[PBEsol] Mn3Ir [P63/mmc], (0001) surface, 8.0 Å film (remark: doubtful): N(E) within ~0.2 eV of EF = 1.196 states/eV per atom
[r²SCAN+D3(BJ)] HfZrCN [Pmn21]: N(E) within ~0.2 eV of EF = 0.298 states/eV per atom
[PBEsol] B2 ScRu [Pm-3m], (110) surface plane, d_slab = 13.4 Å: N(E) within ~0.2 eV of EF = 0.849 states/eV per atom
[PBEsol] L10 NiFe, (110) surface plane, d_slab = 10.5 Å: N(E) within ~0.2 eV of EF = 0.863 states/eV per atom, spin polarization near the Fermi level = -59.45 %, highest spin moment of any atom = 2.911 μ_B
[PBEsol] Fe [Fm-3m], (110) surface, 9.6 Å film (remark: doubtful): N(E) within ~0.2 eV of EF = 1.959 states/eV per atom
[LDA] β-FeB [Pnma], (001) surface plane, d_slab = 6.0 Å: N(E) within ~0.2 eV of EF = 0.682 states/eV per atom, spin polarization near the Fermi level = -50.73 %, highest spin moment of any atom = 1.869 μ_B
[LDA] NiAg3 [P4/mmm], (110) surface plane, d_slab = 8.0 Å (remark: doubtful): N(E) within ~0.2 eV of EF = 0.614 states/eV per atom
[LDA+U] orthorhombic SrCuO2: N(E) within ~0.2 eV of EF = 0.176 states/eV per atom